First-principles data

* isolated neutral Ru–Rh atom pair, lowest state found, impact parameter b = 0, vs. E_cm: scalar-relativistic CCSD(T) (remark: not checked against measurements) distance of closest approach at 10 eV 1.519 Å, distance of closest approach at 30 eV 1.344 Å, distance of closest approach at 100 eV 1.122 Å, distance of closest approach at 300 eV 0.911 Å, distance of closest approach at 1000 eV 0.690 Å, distance of closest approach at 3000 eV 0.4911 Å
* amorphous SiO2 with 4.1 OH per nm², band of the rock of CH3 bonded to N (mixed with the antisymmetric deformation of CH3 bonded to N; the highest in wavenumber of 6 such; one mode per cell) at the reacting site after the step O-H* + SiMe2(NMe2)2 → O-SiMe(NMe2)2* + CH4, 1.5 nm² cell: rev-vdW-DF2 (remark: not checked against measurements; one small patch, and a learned potential made the glass; the product may have lower forms) IR intensity per cell with the field normal to the surface 5.5 km/mol